NaBCl4 (Cmcm, no. 63) | HSE06@PBE | calculated bandgap energy 6.96 eV
Nb5Se2 (I4/mmm) | HSE06+D3(BJ) | calculated bandgap energy 0.00 eV
Fe13Ni (Amm2, no. 38) | GGA-PBEsol (remark: doubtful) | magnetization M 0.10 μB/atom
AuHSe (P-1, no. 2) | vdW-DF-C09 | calculated bandgap energy 0.00 eV
Pt2SnSi2 (P63/mmc, no. 194) | HSE | average volume per atom 17.5 Å³ per atom
Na2La2SbCl5 (I4/mmm, no. 139) | vdW-DF-C09 | average volume per atom 32.5 Å³ per atom
Ta3WCN2 (Imm2) | BEEF-vdW | density of states N(E) averaged over approximately E_F ± 0.2 eV 0.316 states/eV per atom
Hf2MoAs6 (C222, no. 21) | PET-OMAD-S (machine-learned potential) | average volume per atom 16.9 Å³ per atom